[MACE-MPA-0 (machine-learned potential)] CsCl-type cobalt monosilicide (Pm-3m): V/N = 10 Å³/atom
[OFR2] orthorhombic Ti3Sn intermetallic (Cmcm), (001) in-plane biaxial strain of -3%: V/N = 17 Å³/atom
[PET-OMat-S (machine-learned potential)] cubic zinc copper oxide Zn3CuO (Pm-3m): V/N = 14 Å³/atom
[DFT (r2SCAN)] tetragonal HfZrPd6 intermetallic (P4/mmm): V/N = 16 Å³/atom